According to rev-vdW-DF2, the reaction Hf(MeCp)2N* → Hf(MeCp)2* + N* on Hf/N-terminated HfN(100) (remark: this method missed its lab check; an adsorbate's ring lies on the surface, and has nearly left its metal; the barrier may be far too high, as the path may not begin at the reactant's lowest pose) has an intrinsic activation energy of the surface step, from the adsorbed reactant of 2.68 eV. According to binary-encounter-Bethe (BEB) theory on G0W0 levels//ωB97X-D3(BJ), gaseous RuOBr (name: bromooxoruthenium) (remark: not checked against measurements; a ground state's spin is unsure) has a Maxwell-averaged electron ionisation rate coefficient ⟨σv⟩ at Te = 2 eV of 4e-16 m³/s, a Maxwell-averaged electron ionisation rate coefficient ⟨σv⟩ at Te = 3 eV of 3.1e-15 m³/s, a Maxwell-averaged electron ionisation rate coefficient ⟨σv⟩ at Te = 5 eV of 1.8e-14 m³/s and a Maxwell-averaged electron ionisation rate coefficient ⟨σv⟩ at Te = 10 eV of 8.7e-14 m³/s. At the r²SCAN+rVV10 level, HfO2 in the tetragonal P42/nmc phase with 9.38% scandium and 9.38% vanadium substitution on the cation sublattice (unstressed, disorder represented by a single Hf26Sc3V3O64 quasirandom cell) (remark: the tetragonal cell is distorted, and is tetragonal only on average) shows a ρ of 9.377 g/cm^3. According to r²SCAN ΔSCF on r²SCAN+rVV10 geometries, a C atom (bonded to 3 H and C; one of 3 alike) of intact adsorbed dicobalt hexacarbonyl tert-butylacetylene on fluorinated monoclinic HfO2(-111), with 18.3 F per nm² (coverage 0.76 per nm²) (remark: its lab check passed, but had no case like this; the surface is metastable, as it has a lower form; a bond of the surface opens; less sure, as electrons probably drifted into a level that the hole pulls down) has a binding energy Eb of the carbon 1s level with respect to the vacuum level of the surface without adsorbates (calibrated to one measured line) of 290.68 eV. According to harmonic transition-state theory on RPBE//rev-vdW-DF2, the reaction Ir(EtCp)(chd)* → Ir(EtCp)* + chd* on Ir(111) precovered with 5.6 CO per nm² (1.61 nm² cell, chd: 1,3-cyclohexadiene) (remark: the barrier may be too high, as the path starts above the reactants' lowest state; any barrier to entering the layer is left out; DFT didn't follow the whole path; may be too fast, as any rise to the separated fragments isn't counted) has a base-10 logarithm of the reaction probability per incident gas molecule at 300 °C, if not blocked by the layer of -31.3. At the PBE0-D3(BJ)//ωB97X-D3(BJ) level, the vapor-phase conversion of Pt(CH3)2(CO)2 and N2O to PtO(CH3)2(CO)2 and N2 via oxygen transfer (remark: the same calculation in ωB97M-V missed its lab check on transition metals' reaction enthalpies; a species has a lower, rearranged form) shows an enthalpy of reaction at 298 K of 93.2 kJ mol⁻¹. According to ωB97M-V/C-PCM//B3LYP-D4, HO2⁻-mediated oxidation of the Si-Si bond of SiF3-Si(SiH3)2GeH3 (cluster model for SiGe) in water (stepwise oxidation mechanism, 3 additional explicit waters, etchant concentration 1 mol/L) (remark: this method missed its lab check) has a Gibbs free energy of association of the separated reactants into the reactant complex at 25 °C of 18.9 kJ mol⁻¹, a ΔG of the adduct intermediate with respect to the separate reactants at 25 °C of -63.4 kJ mol⁻¹, a Gibbs free energy change from the separate reactants to transition state 2 (Si–O bond formation, Si–Si and O–O bond rupture, H transfer) at 25 °C of -25.6 kJ mol⁻¹ and a ΔGPC relative to isolated reactants (T = 25 °C) of -580.1 kJ mol⁻¹. According to r²SCAN+rVV10, the band of the Si-N stretch of NH2 bonded to Hf and Si (4 modes per cell) at the reacting site after the step N-HfCl3* + N2H4 → N-HfCl2(NHNH2)* + HCl (earlier: HfCl4 binds at N-H and loses Cl as HCl) on (0001)-oriented β-Si3N4 with 6.0 NH2 and 6.0 NH surface species per nm² (supercell cross-section 1.5 nm²) (remark: the product may have lower forms) has a mean length of the bonds involved in the stretch of 1.759 Å, a longitudinal interatomic force constant (Cartesian IFC) of the bond of 16.6 eV/Å² and a contribution of the assigned motion to the band of 62 %. According to r2SCAN, an O atom (bonded to 2 In and 1 Ga; 3.89 Å from the defect) at interstitial H (charge -1; as a hydroxyl; nearest metals Ga at 2.3 Å, Ga at 2.4 Å, In at 2.7 Å, In at 2.8 Å and In at 3.0 Å) in amorphous In-Ga-Zn-O (In:Ga:Zn = 2:3:1) (remark: such values missed their lab check; a learned potential made the glass; metals trap two of the electrons, and in HSE06 such forms are almost never as stable as charge +1; includes a lasting rearrangement of the glass) has a ¹⁷O quadrupole coupling constant (C_Q) of 3.53 MHz and an electric-field-gradient (EFG) asymmetry η of 0.65. According to HSE06+D3(BJ), a regular Al-O bond near the interface of amorphous Al2O3 on monolayer WSe2 (1.8 Å into the amorphous Al2O3 from interface 1, total charge 0, reaction: among the atoms of Al-O + H2, a step that breaks Al-O and H-H and forms Al-H, Al-O and O-H) (remark: one path at one site in one model; an end point may not be fully relaxed; the path dips below its end; not checked against measurements) has an EFS relative to neutral site + H2(g) of 0.94 eV. According to HSE06, the H–Al complex (H(i)–Al(Hf)) in Hf1 O4 Zr1 (space group Pc, No. 7) (polar orthorhombic phase, Hf and Zr in alternate (001) planes, charge +1, spin 1/2, about C1 symmetry, nucleus: O with 2 Zr at 2.13 to 2.33 Å and 2 Hf at 2.17 to 2.22 Å, 2.75 Å from the atom with the most spin) (remark: a lower, rearranged state exists) has an isotropic part of the ¹⁷O hyperfine tensor of -4.88 MHz, a ¹⁷O dipolar hyperfine coupling T (A∥ = a_iso + 2T) of -3.96 MHz, a ¹⁷O NQCC of -1.50 MHz, an EFG asymmetry (Vxx − Vyy)/Vzz of 0.50, a Voronoi atomic spin population ρ of 0.020 electrons and a site-projected net spin of s character (PAW sphere) of 0.001 electrons. According to r²SCAN+rVV10//rev-vdW-DF2, Ru(chd)(CO)2 adsorbed on Al/Ru-terminated RuAl(110) (chd: 1,3-cyclohexadiene) (remark: the same calculation in rev-vdW-DF2 missed its lab check; the slab's lower magnetic state isn't used) has a formation energy ΔEf with respect to solid ruthenium and gaseous CH4, H2O and H2 of 8.06 eV. At the transition-state theory with Eckart tunneling on ωB97M-V//ωB97X-D3(BJ) level, the ligand redistribution ZrF4(g) + BCl3(g) → ZrClF3(g) + BCl2F(g) (remark: not checked against measurements; overstated, as the saddle lies below the reactants) shows a decadic logarithm of the reaction rate constant in cm³ per molecule per second at 100 °C in the high-pressure limit of -12.3, a decadic logarithm of the reaction rate constant in cm³ per molecule per second at 200 °C in the high-pressure limit of -12.6, a decadic logarithm of the reaction rate constant in cm³ per molecule per second at 300 °C in the high-pressure limit of -12.8 and a decadic logarithm of the reaction rate constant in cm³ per molecule per second at 400 °C in the high-pressure limit of -12.9. According to PBEsol on HSE06 geometries, a Ti interstitial defect (Ti(i)) in diamond-cubic Ge (at the measured lattice, charge +1, spin 3/2, about Td symmetry, nucleus: Ge with 4 Ge at 2.43 to 2.52 Å and 1 Ti at 2.57 Å, 2.57 Å from the atom with the most spin, mean of 4 alike) (remark: the isotropic part lacks core polarization) has a ⁷³Ge Fermi contact hyperfine interaction of -0.50 MHz and a ⁷³Ge dipolar hyperfine constant T (A∥ = a_iso + 2T) of -0.16 MHz. According to RPBE ΔSCF on r²SCAN+rVV10 geometries, a surface Mo atom (bonded to 10 Mo, and to Al of the adsorbate; level with the adsorbate-free surface's top heavy atom; one of 2 alike) beside reacted AlMeCl2 (split into CH3Al (on Mo) and 2 × Cl (on Mo)) on bare Mo(110) (coverage 0.89 per nm²) (remark: its lab check passed, but had no case like this; other products may be lower) has an EB(Mo 3d5/2) (EF = 0, calibrated to one experimental line) of 227.55 eV and a ΔEB(Mo 3d5/2) relative to the substrate line of -0.34 eV. According to optB88-vdW//rev-vdW-DF2, CO/D0_23-ZrAl3(110) (Al-terminated) (remark: the same calculation in rev-vdW-DF2 missed its lab check on binding energies) has a harmonic ΔG_ads at 200 °C, 10 Pa of 0.10 eV, a harmonic ΔG_ads at 300 °C, 10 Pa of 0.33 eV and a harmonic ΔG_ads at 400 °C, 10 Pa of 0.55 eV. According to rev-vdW-DF2, an ordered monolayer of the carboxylic acid C5H10O2 (R-COOH → RCOO* + H*, R = butyl, H* on a surface anion) on bare w-ZnO(10-10) (surface density 3.98 molecules per nm², 2 in each cell) (remark: this kind of calculation missed its lab check) has a ML thickness (top atom of uncoated substrate to top atom of film, leaving out H) of 5.9 Å. According to HSE06 ΔSCF, a Ga atom (bonded to 3 N at 1.86 to 1.87 Å; 2.4 Å from the defect's centre; 6.0 Å into the GaN from the interface at the Ga face (0001) of GaN) at an N vacancy (charge +3; 6.2 Å into the GaN from the interface at the N face (000-1) of GaN) in a stack of fully strained Al0.25Ga0.75N epilayer on GaN(0001) (remark: atoms' shifts narrowly missed their lab check; one small model of the interface; the alloy is an ordered stand-in) has a ΔBE(Ga 2p) vs. the interior average of defect-free GaN of 1.95 eV. According to r2SCAN, an O atom (bonded to 3 Ga; 3.76 Å from the defect) at an O vacancy holding one H (charge -1; as H on metal; the missing O was bonded to 3 Ga; nearest metals Ga at 1.9 Å, Ga at 1.9 Å, Ga at 2.0 Å, Ga at 2.6 Å and Ga at 3.2 Å) in amorphous Ga2O3 (remark: such values missed their lab check; a learned potential made the glass; metals trap two of the electrons) has a ¹⁷O quadrupole coupling constant (C_Q) of 4.53 MHz and an electric-field-gradient (EFG) asymmetry η of 0.33. According to r2SCAN, C migration by the interstitial mechanism in Ti2AlN (space group P63/mmc) (at rest C takes a site of N and pushes that atom out, at the highest saddle for diffusion in three dimensions, C next to 1 N) has an energy ħω of the lower of the two C modes transverse to the diffusion path (frozen lattice) of 54 meV and an upper local-mode energy ħω_⊥ of carbon transverse to the path (frozen host) of 117 meV. At the HSE06 level, Er on Al's site in rhombohedral LaAlO3 (space group R-3c) (remark: r2SCAN misplaces the host's 4f levels; the host's gap may be too narrow) shows a (0/+1) level relative to the valence band maximum of 0.32 eV and a (0/+1) level's depth below the conduction band minimum of 5.16 eV. At the r²SCAN on HSE06 geometries level, a Pd substitutional (Pd(C)) in diamond (C) (charge +1, spin 1/2, about C3v symmetry, nucleus: C with 3 C at 1.49 Å and 1 Pd at 1.86 Å, with the most spin) (remark: in a test radical the isotropic part was over 25% off the all-electron value) shows a ¹³C Fermi contact term a of 94.5 MHz and a b(¹³C) (where A∥ = a + 2b) of 56.9 MHz. According to HSE06 on r²SCAN geometries, H interstitial at the As-core Lomer dislocation in As1 Ga1 (space group F-43m, No. 216) (Burgers vector 1/2⟨110⟩, line along ⟨110⟩, glide plane (001), core structure: 5/7 ring, one defect per 16.0 Å of line) (remark: not checked against measurements; the crystal between the cell's cores is strongly sheared) has a most stable charge state at the dislocation core with the Fermi level 47% of the way up the gap of -1 e, a most stable charge state in the bulk with the Fermi level 47% of the way up the gap of 1 e and a Fermi level above the bulk VBM at which the defect in the bulk changes between charge states +1 and -1 of 0.92 eV. At the LAK on r²SCAN geometries level, an O atom (neighbours Ga at 1.83 Å (which has 3 O), Ga at 1.87 Å (4 O), In at 2.22 Å (5 O); 2.12 Å from the defect) at an O vacancy holding one H (charge +1; as H on metal; the missing O was bonded to 1 In and 2 Ga; nearest metals Ga at 1.6 Å, Ga at 2.0 Å, In at 2.5 Å, Ga at 3.3 Å and Ga at 3.6 Å) in a-InGaO (In:Ga = 1:5) (remark: such values missed their lab check; a learned potential made the glass) shows a ¹⁷O quadrupole coupling constant (C_Q) of 6.07 MHz and an electric-field-gradient (EFG) asymmetry η of 0.36. At the DD-r²SCAN level, the O–Y complex (O(i)–Y(La)) in hexagonal La2O3 (lowest-energy configuration for each charge state) (remark: not checked against measurements) shows a (-2/0) level relative to the valence band maximum of 2.76 eV, a pressure coefficient of the (0/-2) transition level relative to the valence band maximum of 31 meV/GPa and a shift per unit pressure of the (0/-2) trap depth measured from the conduction band edge, EC − ET of -28 meV/GPa. According to B3LYP-D4/C-PCM, the third intermediate in the aqueous cleavage of the B-O bond of B(OH)2-OSi(OH)3 (a cluster model of borosilicate glass) by water (2 further explicit waters, in pure water, associative path; at this point: adduct) has a B-O bond distance (bond to the leaving group) of 1.539 Å. According to dielectric-dependent range-separated hybrid r²SCAN, a single Ni atom adsorbed on free-standing monolayer 2H-MoS2 under −2% biaxial strain (remark: a charge is only barely stable) has a stable charge state at midgap Fermi level of 0.00 e, a most positive stable charge state of 1 e and a most negative stable charge state of -1 e. At the r²SCAN+rVV10 level, antipolar orthorhombic ZrO2 (space group Pbca) with an anion-site C fraction of 3.12% and a compensating O-site vacancy fraction of 3.12% (unstrained Zr32C2O60 supercell) (remark: not checked against measurements) shows a shortest axis of the pseudocubic unit cell of 5.065 Å, an intermediate edge length of the pseudocubic cell of 5.110 Å and a longest cell edge in the pseudocubic setting of 5.237 Å. According to r2SCAN, Sb substituting for Si at the metastable form of the coincidence interface of Si-terminated NiSi2(111) with N-terminated TiN(111) (one solute atom per 0.88 nm², matched at 7:12 surface cells, rotated by 10.9°, TiN strained by -2.8% and -2.8%) (remark: not checked against measurements; an idealized interface, with no sites tried inside the TiN; the clean interface may be only metastable) has a segregation energy at the most stable site, relative to a substitutional site in bulk NiSi2 (negative = favorable segregation) of -1.32 eV. At the PBEsol ΔSCF on r²SCAN+rVV10 geometries level, an O atom (bonded to N, and to Al of the surface) of intact adsorbed NO on adsorbate-free Al(111) (coverage 0.91 × 10¹⁴ cm⁻²) (remark: its lab check passed, but had no case like this; at best metastable, as a reacted form is lower) shows an EB(O 1s) (EF = 0, calibrated to one experimental line) of 530.56 eV. According to ωB97M-V//ωB97X-D3(BJ), the intermediate complex on the reactant side of the transition state for the gas-phase insertion RhH(CO)4 + GeH2 → Rh(GeH3)(CO)4 (singlet state) (remark: not checked against measurements) has an enthalpy relative to the separated reactants at 298 K of -53.3 kJ mol⁻¹. At the LAK ΔSCF on r²SCAN geometries level, an O atom (neighbours Zn at 1.94 Å (which has 4 O), Zn at 1.95 Å (5 O), Zn at 1.96 Å (4 O), Zn at 2.02 Å (4 O)) in amorphous In-Ga-Zn oxide (In:Ga:Zn = 2:1:2) (defect-free, quenched sample 5) (remark: not checked against measurements; a learned potential made the glass) shows an O 1s chemical shift in binding energy, referenced to the average of all O sites in the defect-free film of 0.20 eV.